Calculated properties

## amorphous Si3N4 with 4.3 NH2 and 4.3 NH per nm², reaction N-H* + SiMe3(NMe2) → N-SiMe3* + HNMe2 (first ligand exchange), 1.16 nm² cell
RPBE//r2SCAN+rVV10 results
remark: not checked against measurements; one patch of a glass that a learned potential made
reactant adsorption energy (negative if bound): 0.33 eV
E(separated products, best site found) − E(separated reactants): -0.05 eV

## clean Si(001)-2×1, calculated in a cell of four dimers, reaction AsH3(g) → AsH2* + H* (dissociative adsorption) at the two atoms of one dimer (bare Si and bare Si), 1.18 nm² cell
HSE06-D3(BJ)//r2SCAN+rVV10 results
remark: not checked against measurements
reactant adsorption energy (negative if bound): -1.19 eV
reaction energy relative to the separated reactants: -2.61 eV

## OH-terminated α-Al₂O₃(0001) with a bridging-OH coverage of 15.3 per nm², reaction O-H* + SiH2Cl2 → O-SiH2Cl* + HCl (first ligand exchange), slab model with a 1.37 nm² lateral cell
RPBE//r2SCAN+rVV10 results
remark: not checked against measurements
reactant adsorption energy (negative if bound): 0.47 eV
energy of reaction between isolated reactants and isolated products: 0.80 eV
E(separated products, best site found) − E(separated reactants): 0.22 eV
reaction energy from separated reactants to adsorbed products, before desorption: 0.92 eV
product desorption energy: -0.12 eV

## OH-terminated α-cristobalite SiO₂(101), 4.9 single SiOH/nm², reaction O-SiMe3* + MgCp2 → O-Mg(C5H5)* + Si(C5H5)Me3 (inhibitor's displacement; following O-H* + SiMe3(NMe2) → O-SiMe3* + HNMe2; the grafted Si is bonded to one O of the surface), slab model with a 1.63 nm² lateral cell
HSE06-D3(BJ)//r2SCAN+rVV10 results
remark: not checked against measurements
reactant adsorption energy (negative if bound): -0.91 eV
energy of reaction between isolated reactants and isolated products: 0.56 eV
E(separated products, best site found) − E(separated reactants): 0.46 eV
reaction energy from separated reactants to adsorbed products, before desorption: -0.34 eV
product desorption energy: 0.89 eV

## otherwise H-terminated Si(001)-(2×1), reaction NH3(g) → NH2* + H* (dissociative adsorption) at the two atoms of one dimer (bare Ge and bare Ge), slab model with a 2.36 nm² lateral cell
ωB97M-V//r2SCAN+rVV10 with a CCSD(T) cluster correction results
remark: not checked against measurements
reactant adsorption energy (negative if bound): -1.14 eV
reaction energy relative to the separated reactants: -1.28 eV

## pristine bixbyite In₂O₃(111) surface, ligand transfer O* + NbF5 → O-NbF4* + F*, which hands F to a top In atom (originally bonded to 5 O), periodic surface cell, 1.78 nm² in area
HSE06-D3(BJ)//r2SCAN+rVV10 results
remark: not checked against measurements
reactant adsorption energy before reaction (negative means binding): -2.53 eV
reaction energy from the separated reactants to the product: -2.13 eV
reaction energy relative to the separated reactants, at the most favorable site found: -2.14 eV

## Cl-passivated Si(001)-(2×1) with one C atom immediately below the reaction site, reaction SiCl2(g) + Cl* → SiCl3* (insertion in a surface bond) at a surface Si atom, slab model with a 2.36 nm² lateral cell
RPBE//r2SCAN+rVV10 results
remark: not checked against measurements
reactant adsorption energy (negative if bound): 0.17 eV
reaction energy relative to the separated reactants: -0.02 eV

## clean Si0.75Ge0.25(001)-2×1, strained to the lattice of Si (−1.0%), reaction SiH3CH3(g) → SiH2CH3* + H* (dissociative adsorption) at the two atoms of one dimer (bare Ge and bare Ge), 2.36 nm² cell
HSE06-D3(BJ)//r2SCAN+rVV10 results
remark: not checked against measurements; one random arrangement of the alloy
reactant adsorption energy (negative if bound): -0.67 eV
reaction energy relative to the separated reactants: -1.77 eV

## clean Si(001)-2×1 with one Ga atom at the nearest top-layer site of the same type, not bonded to the site, reaction BH3(g) → BH2* + H* (dissociative adsorption) at the two atoms of one dimer (bare Si and bare Si), slab model with a 2.36 nm² lateral cell
RPBE//r2SCAN+rVV10 results
remark: not checked against measurements
reactant adsorption energy (negative if bound): -1.65 eV
reaction energy relative to the separated reactants: -1.62 eV

## bare IrO2(110), etch step CF4(g) → CF3 (on 1 Ir and 1 O) + F (on 1 Ir) (CF4 breaking its C-F bond), 1.20 nm² cell
r2SCAN+rVV10 results
remark: not checked against measurements
reactant adsorption energy before reaction (negative means binding): -0.62 eV
reaction energy from the separated reactants to the product: -2.41 eV

## hydroxylated (0001) surface of wurtzite-type ZnO, bearing 5.6 bridging OH groups per square nanometre, reaction O-H* + ZrCp(NMe2)3 → O-Zr(C5H5)(NMe2)2* + HNMe2 (first ligand exchange), slab model with a 1.08 nm² lateral cell
RPBE//r2SCAN+rVV10 results
remark: not checked against measurements; the polar slab has an unscreened field
reactant adsorption energy (negative if bound): 0.45 eV
E(separated products, best site found) − E(separated reactants): -1.02 eV

## AlN(10-10) passivated with NH₂ on Al and H on N, one on each top-layer atom, reaction N-AlMe(OiPr)* + H → N-Al(OiPr)(CH2)* + H2 (hydrogen abstraction by a radical; following N-H* + AlMe2(OiPr) → N-AlMe(OiPr)* + CH4; the grafted Al is bonded to one N and one NH2 of the surface), slab model with a 0.93 nm² lateral cell
RPBE//r2SCAN+rVV10 results
remark: not checked against measurements
reactant adsorption energy (negative if bound): -0.03 eV
energy of reaction between isolated reactants and isolated products: -0.31 eV
reaction energy from separated reactants to adsorbed products, before desorption: -0.29 eV
product desorption energy: -0.02 eV

## fluorinated anatase TiO2(001), with 4.7 terminal F per nm², etch step HF(g) → F (on 1 Ti) + H (on 1 O) (HF splitting its H-F bond, starting over Ti and O), periodic surface cell, 1.28 nm² in area
RPBE//r2SCAN+rVV10 results
remark: not checked against measurements
reactant adsorption energy before reaction (negative means binding): 0.09 eV
reaction energy from the separated reactants to the product: -0.07 eV

## AlAs(110) clean surface, reaction Mg(C5H5)2(g) → MgC5H5* + C5H5* (dissociative adsorption; MgC5H5 goes to the As atom and C5H5 to the Al atom) at two bonded surface atoms (bare Al and bare As), slab model with a 1.36 nm² lateral cell
ωB97M-V//r2SCAN+rVV10 results
remark: not checked against measurements
reactant adsorption energy (negative if bound): -1.27 eV
reaction energy relative to the separated reactants, product at the best site found: -1.24 eV

## F-covered monoclinic HfO₂(-111), 18.3 F atoms/nm², ligand transfer F* + Zn(CH3)2 → CH3* + ZnF(CH3), which hands CH3 to a top Hf atom (originally bonded to 5 F and 3 O), periodic surface cell, 1.31 nm² in area
ωB97M-V//r2SCAN+rVV10 results
remark: not checked against measurements; the starting site has a lower form; the surface is metastable, as it has a lower form
reactant adsorption energy before reaction (negative means binding): -0.46 eV
E_rxn, isolated reactants to isolated products: 1.18 eV
reaction energy from the separated reactants to the adsorbed products, before desorption: -0.33 eV
E_des of the gaseous product: 1.52 eV

## bare Rh(111), reaction TiCl4 → TiCl3* + Cl* (dissociative adsorption), 0.99 nm² cell
rev-vdW-DF2//r2SCAN+rVV10 results
remark: not checked against measurements; its electronic state is in doubt; r2SCAN+rVV10's magnetism here may be an artefact
reactant adsorption energy (negative if bound): -2.34 eV
reaction energy relative to the separated reactants: -2.43 eV

## H-covered Ge(110), reaction BCl3(g) + H* → BCl2* + HCl(g) (exchange with a surface group; the two bonds swap partners) at a surface Ge atom, 1.36 nm² cell
rev-vdW-DF2//r2SCAN+rVV10 results
remark: not checked against measurements
reactant adsorption energy (negative if bound): -0.27 eV
energy of reaction between isolated reactants and isolated products: 0.69 eV
reaction energy from separated reactants to adsorbed products, before desorption: 0.56 eV
product desorption energy: 0.14 eV

## Ga-adatom-stabilized clean GaN(0001)-(2×2) surface, reaction PH3(g) → PH2* + H* (dissociative adsorption; PH2 goes to the Ga rest atom and H to the Ga adatom) at an adatom and the nearest rest atom (bare Ga and bare Ga), slab model with a 1.05 nm² lateral cell
HSE06-D3(BJ)//r2SCAN+rVV10 results
remark: not checked against measurements
reactant adsorption energy (negative if bound): -1.45 eV
reaction energy relative to the separated reactants: -1.83 eV

## bare InAs(111)B-(2×2), reaction H2S(g) → SH* + H* (dissociative adsorption) at two atoms of one trimer (bare As and bare As), slab model with a 1.92 nm² lateral cell
rev-vdW-DF2//r2SCAN+rVV10 results
remark: not checked against measurements
reactant adsorption energy (negative if bound): -0.21 eV

## β-ZrF₄(100) slab, ligand transfer F* + CCl4 → Cl* + CFCl3, which hands Cl to a top Zr atom (originally bonded to 6 F), periodic surface cell, 1.54 nm² in area
RPBE//r2SCAN+rVV10 results
remark: not checked against measurements
reactant adsorption energy before reaction (negative means binding): 0.70 eV
E_rxn, isolated reactants to isolated products: 0.17 eV
reaction energy from the separated reactants to the adsorbed products, before desorption: 1.28 eV
E_des of the gaseous product: -1.11 eV

## hydroxylated β-Ga2O3(010), with 5.8 terminal OH and 5.8 bridging OH per nm², reaction O-GaMe2* + H2O → O-GaMe(OH)* + CH4 (co-reactant's ligand exchange; following O-H* + GaMe3 → O-GaMe2* + CH4; the grafted Ga is bonded to one O and one OH of the surface), 1.37 nm² cell
RPBE//r2SCAN+rVV10 results
remark: not checked against measurements
reactant adsorption energy (negative if bound): -0.07 eV
energy of reaction between isolated reactants and isolated products: -0.96 eV
E(separated products, best site found) − E(separated reactants): -1.63 eV
reaction energy from separated reactants to adsorbed products, before desorption: -0.89 eV
product desorption energy: -0.07 eV